Formula & Space group & Method & Remark & E$_{form}$ [eV atom⁻¹] \\
\hline
Sr$_{2}$ZnGe$_{3}$ & #8 & HSE06 & doubtful: it includes the strain energy of another functional's geometry & -0.41 \\
AlHfNbO$_{6}$ & #163 & r2SCAN & - & -3.10 \\
Ga$_{2}$B$_{2}$NAs$_{3}$ & #8 & r2SCAN & - & 0.06 \\
YZrCu$_{2}$Ge$_{2}$ & #187 & PET-MAD-S 1.6 (machine-learned potential) & - & -0.69 \\
ordered In$_{0.2}$Al$_{0.8}$Sb$_{0.8}$P$_{0.2}$ & #8 & r2SCAN & - & -0.31 \\
ordered MgTe$_{0.75}$Se$_{0.25}$ & #186 & WC & doubtful: it includes the strain energy of another functional's geometry & -0.93 \\
HfTiAl2 & P4/mmm & optB88-vdW & - & -0.42 \\
ordered HfTe$_{0.25}$Se$_{0.75}$ & #5 & HSE06 & - & -1.15 \\
NbSi & #198 & OFR2 & doubtful: it includes the strain energy of another functional's geometry & -0.46 \\
Sr$_{2}$N$_{2}$Cl & #15 & r2SCAN+D3(BJ)-ATM & - & -1.44 \\
Cu2Sb-type MnGeAl & - & WC & doubtful: it includes the strain energy of another functional's geometry & -0.06 \\
Zr$_{3}$Ru$_{3}$Ir$_{3}$AlIn$_{2}$ & #44 & MACE-MPA-0 (machine-learned potential) & - & -0.62 \\
CaCu3Si & I4mm & PET-OMat-S (machine-learned potential) & - & -0.22 \\
Cd2Hg2SSeTe2 & Amm2 & r2SCAN & - & -0.42 \\
In$_{4}$AuSb$_{4}$As & #44 & MACE-MPA-0 (machine-learned potential) & - & -0.07 \\
BaHBr$_{2}$ & #10 & r2SCAN+D4 & - & -2.05 \\
MgZn$_{2}$Se$_{2}$Te & #156 & rMS-RPBEl & - & -0.66 \\
Au2In2S3Se & C2 & rev-vdW-DF2 & doubtful: it includes the strain energy of another functional's geometry & -0.33 \\
CdGa$_{2}$GeAs$_{4}$ & #121 & LDA & - & -0.19 \\
ordered Na$_{0.75}$Li$_{0.25}$Br & #221 & r2SCAN & - & -1.87 \\
Ba$_{2}$Mg$_{2}$CuAg & #74 & r2SCAN+SOC & doubtful: it includes the strain energy of another functional's geometry & -0.10 \\
L10 TiIr & - & r2SCAN & - & -0.94 \\
BaH4Pt & Immm & MS2 & doubtful: it includes the strain energy of another functional's geometry & -0.56 \\
ordered Sc$_{0.5}$In$_{0.5}$N & #8 & MS1 & - & -0.80 \\